## SbAs3Te6 (P21/m)
HSE06 results
theoretical minimum direct band gap: 0.77 eV